Calculations on interstitial Br (Br_i) diffusion in GaN (q = +1) with DFT-HSE06 (remark: In r2SCAN a form with the displaced host atom further from the guest, or the host further rearranged, lies up to 0.2 eV below the lowest compact form) yield a barrier to migration along the (0 0 1) plane of 1.28 eV.

With DFT-r2SCAN, we obtain for Pd migration by the interstitial mechanism in In2O3 (space group Ia-3) (bixbyite, charge +2, unpaired electrons: 2) (remark: The lowest form's or the saddle's largest moves, in the smaller cell and then in HSE06, add up to over 0.8 Å, so HSE06's value is less sure; If the spin changes on the way, to 0 unpaired electrons, the barrier in r2SCAN could be as low as 1.35 eV; If the spin changes on the way, to 0 unpaired electrons, the barrier in HSE06 could be as low as 1.25 eV) a 3D migration barrier of 1.64 eV.

Calculations on Cu migration by the vacancy mechanism in BeO (space group P63mc) (wurtzite, on Be's site, paired with a vacancy of Be, charge -2, unpaired electrons: 1) with DFT-r2SCAN yield a barrier to migration along the (0 0 1) plane of 2.01 eV, a peak energy of the highest guest-atom jump of 0.67 eV and a migration barrier ΔEm in all three dimensions (upper limit) of 2.09 eV.

With CCSD(T) embedded in RPA+, we obtain for interstitial Br (Br_i) diffusion in rutile TiO2 (q = +1) (remark: this method missed its lab check) a 3D migration barrier of 0.93 eV.

With HSE06 on a learned potential's paths, we obtain for Ca diffusion via vacancies in CaAl2O4 (space group P2_1/m, #11) (ion charge: 2, path: the easiest) a migration barrier of 1.37 eV.

Calculations on interstitial Mn (Mn_i) diffusion in AlN (q = +1) with DFT-HSE06 (remark: The lowest form's or the saddle's largest moves, in the smaller cell and then in HSE06, add up to over 0.8 Å, so HSE06's value is less sure; At the highest saddle the closed shell isn't the lowest electronic state; If the spin changes on the way, to 4 unpaired electrons, the barrier in r2SCAN could be as low as 0.92 eV; If the spin changes on the way, to 4 unpaired electrons, the barrier in HSE06 could be as low as 0.72 eV; If the spin changes on the way, to 2 unpaired electrons, the barrier in r2SCAN in the smaller cell could be as low as 1.69 eV) yield a barrier to migration along the (0 0 1) plane of 3.22 eV.

With r²SCAN on a learned potential's paths, we obtain for Ni diffusion via vacancies in Mg2Ni3Si Laves phase (path: the easiest) a migration barrier of 1.44 eV.

Calculations on interstitial B (B_i) diffusion in hexagonal La2O3 (q = +3) with CCSD(T) embedded in RPA+ (remark: The lowest form's or the saddle's largest moves, in the smaller cell and then in HSE06, add up to over 0.8 Å, so HSE06's value is less sure; this method missed its lab check) yield a hopping barrier within the (0 0 1) plane of 1.18 eV.

With DFT-r2SCAN, we obtain for vacancy-assisted diffusion of substitutional Sn on B sites in zinc-blende BAs (space group F-43m, #216) (q = -2) (remark: The r2SCAN search in 216 sites also met a path whose top is at only about 3.6 eV) a 3D migration barrier of 3.96 eV and a peak energy of the highest guest-atom jump of 1.47 eV.

With DFT-r2SCAN, we obtain for vacancy-assisted diffusion of substitutional Cr on Nb sites in Nb a 3D migration barrier of 0.88 eV, a peak energy of the highest guest-atom jump of 0.88 eV, an activation energy of diffusion of 3.50 eV, a vacancy formation energy (VFE) of 2.82 eV and a vacancy–solute binding energy (positive values indicate attraction) of 0.20 eV. When Nb (phase not stated) is measured, the activation energy of diffusion is 83.5 kcal/mol (single crystal, for Cr, 1216 to 1708 K, radiotracer).

Calculations on interstitial Al (Al_i) diffusion in ordered ferroelectric Hf0.5Zr0.5O2 (q = +3) with RPA+ on HSE06's orbitals (remark: this method missed its lab check) yield a diffusion barrier along [1 0 0] of 2.22 eV.

With DFT-HSE06, we obtain for interstitial H (H_i) diffusion in InP (q = +1) a 3D migration barrier of 1.02 eV.

With r²SCAN+rVV10 on a learned potential's paths, we obtain for interstitial Cd (Cd_i) diffusion in ordered Hg0.5Cd0.5Te (space group P-4m2, #115) (ion charge: 2, path: the easiest) a migration barrier of 0.50 eV.

With CCSD(T) embedded in RPA+, we obtain for interstitial N (N_i) diffusion in 3C-SiC (q = 0, unpaired electrons: 1) (remark: HSE06's own value at that k-point differs by 0.56 eV from that with the cell's usual sampling, so the defect's levels disperse or its state differs; The program warned of lost_moment; this method missed its lab check) a 3D migration barrier of 2.06 eV.

Calculations on Ne diffusion via vacancies in Ne (space group Fm-3m, #225) (path: the easiest) with r²SCAN+rVV10 on a learned potential's paths yield a migration barrier of 0.08 eV.

Calculations on interstitial H (H_i) diffusion in Pt with DFT-r2SCAN yield a 3D migration barrier of 0.11 eV.

With DFT-HSE06, we obtain for Cr migration by the interstitial mechanism in ZrO2 (space group P21/c) (monoclinic, charge +3, unpaired electrons: 3) a migration energy barrier along the [1 0 1] direction of 2.22 eV.

With CCSD(T) embedded in RPA+, we obtain for interstitial Na (Na_i) diffusion in orthorhombic Si2N2O (q = +1) (remark: this method missed its lab check) a diffusion barrier along [0 0 1] of 0.56 eV.

Calculations on interstitial As (As_i) diffusion in Ge (q = 0, unpaired electrons: 1) with DFT-r2SCAN yield a 3D migration barrier of 0.09 eV.

Calculations on interstitial Ag (Ag_i) diffusion in hexagonal BN (q = +1) with DFT-r2SCAN (remark: this method missed its lab check) yield a hopping barrier within the (0 0 1) plane of 0.02 eV.

With DFT-HSE06, we obtain for interstitial Sb (Sb_i) diffusion in garnet Y3Al5O12 (space group Ia-3d, #230) (q = -1) (remark: In r2SCAN a form with the displaced host atom further from the guest, or the host further rearranged, lies up to 0.4 eV below the lowest compact form; The lowest form's or the saddle's largest moves, in the smaller cell and then in HSE06, add up to over 0.8 Å, so HSE06's value is less sure) a 3D migration barrier of 0.75 eV.

Calculations on Fe migration by the interstitial mechanism in ZnTe (zinc-blende, charge 0, unpaired electrons: 2) with DFT-HSE06 (remark: The search reached its limit of time before it had tried every likely hop, so a lower path is likelier than usual; By HSE06's final energies the form with 4 unpaired electrons is 0.06 eV lower, but its own barrier failed a test; this method missed its lab check) yield a 3D migration barrier of 0.74 eV.

With DFT-r2SCAN, we obtain for interstitial La (La_i) diffusion in GaSb (q = +3) a 3D migration barrier of 1.85 eV.

With DFT-HSE06, we obtain for interstitial Ag (Ag_i) diffusion in rutile GeO2 (space group P4_2/mnm, #136) (q = +1) a migration energy barrier along the [0 0 1] direction of 0.17 eV.